First-principles data

compound	space group	case	theory	cleavage energy E_cl [J/m^2]
ZrSnSe4	P2/m	sheet, 2 layers	DFT (LDA)	0.23
InGaSe2	P-3m1	sheet, 4 layers	PBE+D3(BJ)	0.32